| Crystal | Space group | System | Method | Remark | Result |
|---|---|---|---|---|---|
| free-standing 2H-WSe$_2$ monolayer with an Al interstitial inside the layer | - | - | HSE06 | the same atoms are lower as another defect; such sites, shapes and spins missed their lab check | separation between the Al atom and its closest neighbour, Se, for q = -1 2.29 angstrom; atomic charge of Al by Bader partitioning, total charge -1 2.08 e |
| GeAsSe | Pnna | $\mathrm{Al_{i}}$ | r2SCAN+rVV10 | this charge state isn't settled | r$_{min}$(Al–Se), charge state q = +3 2.42 angstrom; r$_{min}$(Al–Se), charge state q = +1 2.47 angstrom; r$_{min}$(Al–Se), charge state q = -1 2.42 angstrom; r$_{min}$(Al–Se), charge state q = -3 2.44 angstrom |
| cristobalite-like GeSe$_2$ | I-42d | $\mathrm{Al_{i}}$ | r2SCAN+rVV10 | this charge state isn't settled | r$_{min}$(Al–Se), charge state q = +3 2.46 angstrom; r$_{min}$(Al–Se), charge state q = +2 2.40 angstrom; r$_{min}$(Al–Se), charge state q = 0 2.39 angstrom; r$_{min}$(Al–Se), charge state q = -1 2.29 angstrom; r$_{min}$(Al–Se), charge state q = -2 2.32 angstrom; r$_{min}$(Al–Se), charge state q = -3 2.31 angstrom |